Crystal  Symmetry  Functional  Remark  Result
orthorhombic As1 Hg1 K1 Na1 Sb1 Sr1  Pmc2_1  HSE06 with spin-orbit coupling  -  band gap with spin-orbit coupling in HSE06 0.53 eV; spin splitting at the valence edge in HSE06 16 meV; linear coefficient of the valence edge's spin splitting in HSE06 1.01 eV Å; share of Rashba's pattern in the valence edge's spins in HSE06 79 %; share of the valence edge's spins on one axis in HSE06 91 %; overall share of the valence edge's spins on one axis in HSE06 87 %
hexagonal Co3 Ge2 Mn3 Te4  P-6m2  PBEsol  -  volume 18.2 Å³ per atom
tetragonal Ge1 N4 Ti1 Zn2(001) slab  I-4  r2SCAN  may be polar  surface energy 2.19 J/m²
rhombohedral Al14 Si1 Ta2 Zn3  R-3m  r2SCAN, for the best-conducting or the mean polarisation  -  energy of the lowest plasmon for the best-conducting or the mean polarisation 16.77 eV